DFT results

- free-standing (210) slab of antipolar orthorhombic (Pbca) Hf0.5Zr0.5O2 with 3 cation layers, bare slab with cations ordered in alternating Hf and Zr planes, Miller indices for a 10.0 × 5.2 × 5.1 Å cell: r2SCAN+rVV10 (remark: not checked against measurements; it may have no barrier to the lower form; only metastable; the k-mesh can miss a band edge) E_vac − E_CBM(bulk) averaged over both faces 1.60 eV
- M-phase (P21/c) HfO2 (110) film with 8 layers of metal ions and vacuum on both sides, 3 O replaced by 2 F apiece on each surface per 38 Å² cell: one-shot HSE06 on r2SCAN+rVV10 orbitals and geometries (remark: not checked against measurements; the k-mesh can miss a band edge) E_vac − E_CBM(bulk) averaged over both faces 4.91 eV